Simulation summary

With r²SCAN, we obtain for a (021) slab of Gd7Ir2Se2 in Imm2, No. 44 a surface energy γ of 0.87 J/m².

Calculations on a (103) slab of BaCu3Se3 in Immm, No. 71 with r²SCAN yield a surface energy γ of 0.28 J/m².

Calculations on a (110) slab of half-Heusler MnCoSb with r²SCAN yield a surface energy γ of 1.40 J/m².

With r²SCAN, we obtain for a (10-11) slab of Zr2PbN in P6_3/mmc, No. 194 a surface energy γ of 1.27 J/m².